- gaseous AsO2I⁺, doublet, cation of: iododioxoarsenic: ωB97X-D3(BJ) highest oxygen atomic spin population (Hirshfeld) 0.89, Hirshfeld spin population on the I atom 0.07